Computed values

| crystal | symmetry | system | theory | remark | result |
|---|---|---|---|---|---|
| gallium arsenide (GaAs) | - | tantalum at an interstitial site (Ta_i), N↑ − N↓ equivalent to 3 μB at q = +2 and 2 μB at q = +1 | r2SCAN | such barriers missed their lab check, and real ones can be far lower | Marcus capture barrier (electron capture at charge +2) 0.03 eV; classical capture barrier from the configuration-coordinate curves (hole capture at charge +1) 0.39 eV; Marcus capture barrier (hole capture at charge +1) 0.33 eV |
| 4H-SiC | P63mc | Mg on Si's site next to S on C's site, 4H polytype, charge +1, spin 1/2, on the quasi-cubic site of C and the quasi-cubic site of Si, about C1 symmetry, nucleus: Mg with 4 C at 2.02 to 2.57 Å and 1 S at 2.36 Å, part of the defect, 2.1 Å from the atom with the most spin | HSE06 | - | quadrupole coupling eQVzz/h of ²⁵Mg -20.3 MHz; field-gradient asymmetry η 0.69; net spin on the atom (in its Voronoi cell) 0.050 electrons; net s spin on the atom (in its PAW sphere) -0.003 electrons; net p spin on the atom (in its PAW sphere) 0.020 electrons; net d spin on the atom (in its PAW sphere) 0.007 electrons |
| monoclinic Ga2O3 | - | gold on the gallium site (Au_Ga), Ga site with O coordination number 6 and average bond distance 2.00 Å, supercell moment 1 μB for charge -1, 0 μB for charge -2 | r2SCAN | it has rearranged away from the named sites; one vibration describes it poorly; the host also self-traps holes; such values missed their lab check | emission width at 0 K (hole capture at charge -2) 0.39 eV |
| α-cristobalite SiO2(101) slab bearing 4.9 single silanols (≡Si-OH) per square nanometer of surface | - | loss peak (mostly the O-H stretch of weakly hydrogen-bonded OH bonded to Si; the higher in wavenumber of 2 such) in the infrared difference spectrum (after less before, reacting groups only, field normal to the surface, 20 cm-1 line width) of the step O-H* + HfCp2Cl2 → O-Hf(C5H5)2Cl* + HCl, 1.6 nm² surface cell | r²SCAN+rVV10 | not checked against measurements; the product may have lower forms | infrared intensity lost (per cell, as that of one line of the same height) 10 km/mol |